We ran HSE on triclinic Al19 Mg1 Mo4 (space group P1) (short dopant–dopant distance) (remark: doubtful: it includes the strain energy of another functional's geometry) and found that its pair binding energy (negative = bound) is 0.202 eV.